According to r2SCAN meta-GGA, La3AsS3 (P21/m) has a CBM effective mass of 0.34 m₀.

At the HSE06 hybrid DFT level, monoclinic Ta5Al (No. 12) (at 9 gigapascals) shows a calculated E_gap of 0.00 eV.